Computed values

crystal	system	functional	remark	result
bare WC(0001), ending in W	ordered monolayer of the thiol C6H6S (R-SH → RS* + ½ H2, R = phenyl)	r2SCAN+rVV10 on rev-vdW-DF2 geometries	not checked against measurements; a small difference, which magnifies errors; at one density or more, a ring has leant over, and binds through its carbons	differential reaction energy per molecule from 3.42 to 3.90 molecules/nm² (negative = favorable) -2.8 eV; differential reaction energy per molecule from 3.90 to 4.55 molecules/nm² (negative = favorable) -1.5 eV
unfunctionalized AlN(101̄0)	ordered monolayer of the carboxylic acid C13H10O2 (R-COOH → RCOO* + H*, R = biphenyl-4-yl, H* on a surface anion)	BEEF-vdW on rev-vdW-DF2 geometries	not checked against measurements; a small difference, which magnifies errors	differential reaction energy per molecule from 2.59 to 3.24 molecules/nm² (negative = favorable) -5.5 eV; differential reaction energy per molecule from 3.24 to 4.32 molecules/nm² (negative = favorable) -2.7 eV
unmodified nickel (111)	ordered monolayer of the sulfonic acid C4H10O3S (R-SO3H → RSO3* + ½ H2, R = butyl)	rev-vdW-DF2	not checked against measurements; a small difference, which magnifies errors	differential reaction energy per molecule from 3.21 to 3.85 molecules/nm² (negative = favorable) -0.7 eV; differential reaction energy per molecule from 3.85 to 4.81 molecules/nm² (negative = favorable) -1.6 eV
unfunctionalized MgO(100)	ordered monolayer of the phosphonic acid C4H11O3P (R-PO(OH)2 → RPO3H* + H*, R = butyl, H* on a surface anion)	optB88-vdW on rev-vdW-DF2 geometries	not checked against measurements; a small difference, which magnifies errors; at one density or more, protons moved, so the layer isn't quite the equation's product; at one density or more, the molecules pull a cation off the surface, and may etch it	differential reaction energy per molecule from 3.79 to 4.55 molecules/nm² (negative = favorable) -5.2 eV
unmodified platinum (111)	ordered monolayer of the phosphonic acid C8H19O3P (R-PO(OH)2 → RPO3H* + ½ H2, R = octyl)	rev-vdW-DF2	not checked against measurements; a small difference, which magnifies errors; at one density or more, includes a rearrangement of the surface	differential reaction energy per molecule from 3.75 to 4.28 molecules/nm² (negative = favorable) -0.9 eV; differential reaction energy per molecule from 4.28 to 5.00 molecules/nm² (negative = favorable) -1.4 eV
bare RuAl(110)	ordered monolayer of the thiol C4H10S (R-SH → RS* + ½ H2, R = butyl)	optB88-vdW on rev-vdW-DF2 geometries	not checked against measurements; r2SCAN+rVV10's magnetism here may be an artefact; a small difference, which magnifies errors	differential reaction energy per molecule from 3.19 to 3.99 molecules/nm² (negative = favorable) -2.6 eV; differential reaction energy per molecule from 3.99 to 5.32 molecules/nm² (negative = favorable) -1.8 eV
unmodified rhodium (111)	ordered monolayer of the alcohol C18H38O (R-OH → RO* + ½ H2, R = octadecyl)	optB88-vdW on rev-vdW-DF2 geometries	not checked against measurements; a small difference, which magnifies errors	differential reaction energy per molecule from 4.02 to 4.60 molecules/nm² (negative = favorable) -2.0 eV; differential reaction energy per molecule from 4.60 to 5.36 molecules/nm² (negative = favorable) -1.3 eV
uncovered (101̄0) surface of hexagonal wurtzite-type ZnO	ordered monolayer of the alcohol C4H10O (R-OH → RO* + H*, R = butyl, H* on a surface anion)	optB88-vdW on rev-vdW-DF2 geometries	not checked against measurements; a small difference, which magnifies errors; at one density or more, protons moved, so the layer isn't quite the equation's product	differential reaction energy per molecule from 2.98 to 3.98 molecules/nm² (negative = favorable) -1.9 eV; differential reaction energy per molecule from 3.98 to 4.47 molecules/nm² (negative = favorable) -1.5 eV
rutile TiO₂, clean (110) surface	ordered monolayer of the thiol C6H5F9S (R-SH → RS* + H*, R = 1H,1H,2H,2H-perfluorohexyl, H* on a surface anion)	optB88-vdW on rev-vdW-DF2 geometries	not checked against measurements; sensitive to the slab's thickness; a small difference, which magnifies errors; at one density or more, protons moved, so the layer isn't quite the equation's product	differential reaction energy per molecule from 2.61 to 3.49 molecules/nm² (negative = favorable) -1.8 eV
bare tetragonal SrTiO3(001), TiO2-ended	ordered monolayer of the alcohol C8H18O (R-OH → RO* + H*, R = octyl, H* on a surface anion)	rev-vdW-DF2	not checked against measurements; a small difference, which magnifies errors	differential reaction energy per molecule from 3.30 to 4.95 molecules/nm² (negative = favorable) -1.6 eV
unmodified cobalt (0001)	ordered monolayer of the amine C10H6F17N (R-NH2 → RNH2*, R = 1H,1H,2H,2H-perfluorodecyl)	rev-vdW-DF2	not checked against measurements; a small difference, which magnifies errors	differential reaction energy per molecule from 2.72 to 3.17 molecules/nm² (negative = favorable) -1.4 eV; differential reaction energy per molecule from 3.17 to 3.81 molecules/nm² (negative = favorable) -1.4 eV
unmodified silver (111)	ordered monolayer of the amine C12H27N (R-NH2 → RNH2*, R = dodecyl)	BEEF-vdW on rev-vdW-DF2 geometries	not checked against measurements; a small difference, which magnifies errors	differential reaction energy per molecule from 3.97 to 4.63 molecules/nm² (negative = favorable) -1.1 eV